Simulation summary

| formula | space group | case | method | remark | result |
|---|---|---|---|---|---|
| alpha-aluminum oxide | - | (Ge(Al) + Ge(Al)) complex, charge +1, spin 1/2, about C3 symmetry, nucleus: Al with 6 O at 1.83 to 2.01 Å, 3.7 Å from the atom with the most spin, mean of 3 alike | DFT-HSE06 | this charge is never the stable one; the isotropic part lacks core polarization | principal ²⁷Al hyperfine value (smallest in size) 4.82 MHz; principal ²⁷Al hyperfine value (middle in size) 5.22 MHz; principal ²⁷Al hyperfine value (largest in size) 6.88 MHz |
| amorphous Hf2Si2O5N2 | - | one N2 molecule, at one cell's lowest site, centred 2.4 Å from the nearest atom of the undisturbed glass, closest contact N to Hf 2.51 Å, at rest | r2SCAN+rVV10 | a learned potential made the glass | harmonic wavenumber of the guest with the glass held still (highest mode) 2470 cm-1; harmonic wavenumber of the guest with the glass held still (2nd highest mode) 300 cm-1; harmonic wavenumber of the guest with the glass held still (3rd highest mode) 260 cm-1; harmonic wavenumber of the guest with the glass held still (4th highest mode) 200 cm-1; harmonic wavenumber of the guest with the glass held still (5th highest mode) 160 cm-1; harmonic wavenumber of the guest with the glass held still (6th highest mode) 120 cm-1 |
| bare (110) face of Mo | - | one impact of a neutral 75 eV Ar atom, perpendicular incidence, nominal impact point 0.1 Å from the topmost Mo, incidence axis 0.10 Å from Mo in the top layer and 1.47 Å from Mo 2.1 Å below that layer, T_s = 0 K | r2SCAN molecular dynamics | one trajectory, not a mean | kinetic energy of the atoms that stay (at the run's end, after 701 fs) 8.56 eV; gain in potential energy (at the run's end, after 701 fs) 11.59 eV; energy carried off by the damping that stands for the surrounding solid (at the run's end, after 701 fs) 38.89 eV |
| regular C-C bond with an additional S near the polar 4H-SiC/SiO2 interface (model 4) | - | 1.1 Å deep in 4H-SiC, interface 1, Si-face (0001) 4H-SiC/SiO2 | DFT-HSE06 | one site in one model; the defect moves or rebonds away from this site; not checked against measurements | passivation reaction energy (negative if exothermic) exchanging atoms with orthorhombic S8 (Fermi level at mid-gap of 4H-SiC) 1.42 eV; passivation reaction energy (negative if exothermic) from H2S, releasing H2 (Fermi level at mid-gap of 4H-SiC) 1.85 eV |
| In2S2Se quintuple layer of α-In2Se3 type (S-In-Se-In-S from the top) | - | homogeneous polarization reversal with the lattice held fixed | DFT-r2SCAN | not checked against measurements | switching barrier 27.53 meV per 5-atom cell |
| amorphous Ga-Zn oxide (Ga:Zn = 2:1) | - | Ga atom (bonded to 5 O; 3.51 Å from the defect) at an O vacancy holding two H (charge +2; as one H on metal and a hydroxyl; the missing O was bonded to 2 Ga and 2 Zn; nearest metals Ga at 1.9 Å, Zn at 1.9 Å, Ga at 2.4 Å, Zn at 2.5 Å and Zn at 3.3 Å) | HSE06 on r2SCAN geometries | such values missed their lab check; a learned potential made the glass | quadrupole coupling C_Q of ⁷¹Ga -10.4 MHz |
| zircon-type hafnium silicate | - | (Si(Hf) + Si(Hf)) complex, charge +3, spin 3/2, about C1 symmetry, nucleus: Si with 4 O at 1.60 to 1.70 Å, 1.7 Å from the atom with the most spin | DD-PBE0 on HSE06 geometries | - | net spin on the atom (in its Voronoi cell) -0.005 electrons |
| single Mn adatom at a close-packed step of Ag(100) | - | - | DFT-PBEsol | the same calculation in r2SCAN+rVV10 missed its lab check on barriers | hopping barrier on the upper terrace 0.589 eV; hopping barrier along the step's foot 0.404 eV; barrier for descending the step by a hop, from its upper edge 0.814 eV; Ehrlich-Schwoebel barrier by a hop (descent saddle less terrace saddle) 0.318 eV; barrier for descending the step by exchange, from its upper edge 0.374 eV; Ehrlich-Schwoebel barrier by exchange (descent saddle less terrace saddle) -0.123 eV |
| loss of one H atom from adsorbed HCHO to the Al/Ru-terminated RuAl(110) surface, leaving HCO* and H* | - | - | harmonic transition-state theory on optB88-vdW//rev-vdW-DF2 | the same calculation in rev-vdW-DF2 missed its lab check on barriers | log10 of the backward rate constant in s⁻¹ (300 °C, per site at unit coverages) 7.6; log10 of the reaction probability per collision from the gas (300 °C) 0.0 |
| single P adatom on monolayer h-BN | - | - | transition-state theory on rev-vdW-DF2 | the same calculation in r2SCAN+rVV10 missed its lab check on barriers; the search for paths was incomplete; functionals disagree on its spin; the prefactor is assumed, and may be tenfold off; only a scale, as the barrier is under 3 kT | rate per path of hopping in the easiest direction (25 °C) 5.7e+12 s⁻¹; rate per path of hopping in the easiest direction (100 °C) 7.3e+12 s⁻¹; rate per path of hopping in the easiest direction (250 °C) 1e+13 s⁻¹; rate per path of hopping in the easiest direction (400 °C) 1.4e+13 s⁻¹ |
| HfO2 | Pca21 | Lu on Hf's site, charge +1, spin 1, about C1 symmetry, nucleus: Lu with 7 O at 2.13 to 2.39 Å, part of the defect, 2.35 Å from the atom with the most spin | r2SCAN on HSE06 geometries | a lower, rearranged state exists; the electron may be partly the host's own; the isotropic part lacks core polarization | isotropic ¹⁷⁵Lu hyperfine coupling a -3.91 MHz; axial ¹⁷⁵Lu hyperfine coupling b (A∥ = a + 2b) 5.13 MHz |
| amorphous In-Ga oxide (In:Ga = 1:5) | - | O atom (bonded to 1 In and 2 Ga; 3.02 Å from the defect) at an O vacancy holding two H (charge +2; as one H on metal and a hydroxyl; the missing O was bonded to 3 Ga; nearest metals Ga at 1.8 Å, Ga at 2.1 Å, Ga at 2.1 Å, Ga at 3.1 Å and Ga at 3.6 Å) | LAK on r2SCAN geometries | such values missed their lab check; a learned potential made the glass | quadrupole coupling C_Q of ¹⁷O 5.00 MHz |